Computed values

According to rev-vdW-DF2, atomic H adsorbed on Si-terminated IrSi(011) (axes b < a < c) precovered with 5.1 F per nm² (slab area 1.57 × 10⁻¹⁴ cm² per cell) has a total net Bader charge summed over the adsorbate atoms of -0.03 e, a Δφ on adsorption of -0.03 eV and a top harmonic vibrational frequency of the adsorbed species of 2132 cm-1.

According to DFT (PBEsol), AlNTi₂ in P6₃/mmc (MAX-phase structure under uniaxial tensile stress along [101̄0], lateral and shear stresses relaxed to zero) (remark: the same calculation in r2SCAN missed its lab check) has an ideal tensile strength (first maximum of the true stress) of 26.2 GPa.

At the PBE0-D3(BJ)//ωB97X-D3(BJ) level, the post-reaction complex for the gas-phase ligand metathesis Ta(CH₃)₃Br₂ + Al(CH₃)₃ → Ta(CH₃)₄Br + Al(CH₃)₂Br (2S+1 = 1) (remark: not checked against measurements) shows a relative enthalpy ΔH at 298 K (isolated reactants taken as zero) of -63.2 kJ mol⁻¹.

According to DD-r2SCAN, v_C–Si_C in 4H-carborundum in P6₃mc (both on k sites of C, spin moment 0 μB in charge state +2 and 1 μB in charge state +1) has an ε(2+/+) − E_v of 1.31 eV and an E_c − ε(2+/+) of 2.20 eV.